Computed values

Calculations on SnHgCu2S4 in I-42m ((001) in-plane biaxial strain of -3%) with PET-OMat-S (machine-learned potential) yield a volume of 21.4 Å³/atom.
Calculations on Au2PtMg3 in P4/mmm with r²SCAN yield a lowest optical phonon at the zone centre (negative if imaginary) of 58.81 cm⁻¹.
Calculations on HgCd2Mg3Se6 in P3m1 with SG4 yield an elastic constant C13 of 36.57 GPa, an elastic constant C33 of 72.00 GPa, an elastic constant C44 of 12.11 GPa, a Poisson's ratio (Hill average) of 0.374, a longitudinal speed of sound in a polycrystal of 3.694 km/s and a transverse speed of sound in a polycrystal of 1.659 km/s.
Calculations on Cu2AgPTe4 in Ama2 with PET-OMat-S (machine-learned potential) yield a bulk modulus of 46 GPa.
With GGA-PBEsol, we obtain for Sn3InNi2 in P42/mcm a bulk modulus of 95 GPa.
Calculations on ThLi2As2 in P-3m1 with r²SCAN yield a hole mass (harmonic mean over directions) of 0.438 m_e, a shear modulus (Hill average) of 38.28 GPa, a Young's modulus (Hill average) of 93.40 GPa, an elastic constant C11 of 117.5 GPa and an elastic constant C12 of 26.55 GPa.
Calculations on Fe5Pt4Ni in P4/mmm (+1.5% uniaxial strain along [001]) with r²SCAN yield a volume of 13.5 Å³/atom.
Calculations on C7H7NO3S in P-1 with SCAN0 yield a theoretical band gap of 3.87 eV.
Calculations on Ta2Sc4O11 in P-1 with r²SCAN yield a hole mass (harmonic mean over directions) of 1.509 m_e.
Calculations on Ti2IrPtNi2Ga2 in P-4m2 (on the lattice of Ti2IrPtNi2Al2) with BLYP yield a density of states within about 0.2 eV of the Fermi level of 0.839 states/eV per atom.
With r²SCAN, we obtain for TaCoSi in P42/mmc a density of states within about 0.4 eV of the Fermi level of 0.626 states/eV per atom and an energy relative to the F-43m order of 421.8 meV/atom.
Calculations on Rb3TcH6 in Fm-3m with r²SCAN yield a density of 3.410 g/cm³, a mean distance to the nearest neighbour of 2.142 Å, a lattice constant a of 8.887 Å and a mean distance from the Tc site to its 6 nearest neighbours of 1.772 Å.
Calculations on Fe3Co4Ni5 in P4/mmm with LAK yield a magnetic moment of 1.63 μB/atom.
With HSE, we obtain for Sn6InCu in R-3 (uniaxial [1-100] strain of -1.2%) a theoretical band gap of 0.00 eV.
Calculations on LuCaNaH6 in P-6 with PBEsol+D3(BJ) (remark: doubtful) yield an electron effective mass of 1.04 m_e.
Calculations on CuZrGe in P4/nmm with BLYP yield a density of states within about 0.2 eV of the Fermi level of 0.429 states/eV per atom.